Simulation summary

ωB97M-V//ωB97X-D3(BJ) run on the gas-phase dissociation InMe2(OMe)⁻ → InMe2⁻ + OCH3 (remark: not checked against measurements) finished: E_diss at 0 K = 2.61 eV
ωB97M-V//ωB97X-D3(BJ) run on gas-phase dissociation GaH(OiPr)⁺ → GaH⁺ + OiPr (remark: not checked against measurements) finished: E_diss at 0 K = 3.97 eV
ωB97M-V//ωB97X-D3(BJ) run on MoOBr⁻ + O dissociation channel of isolated MoO2Br⁻ (remark: not checked against measurements; a ground state's spin is unsure) finished: E_diss at 0 K = 7.14 eV
ωB97M-V//ωB97X-D3(BJ) run on the gas-phase dissociation Fe(CO)5⁻ → Fe(CO)4⁻ + CO (remark: not checked against measurements; the double hybrid and the other functionals disagree) finished: E_diss at 0 K = -0.01 eV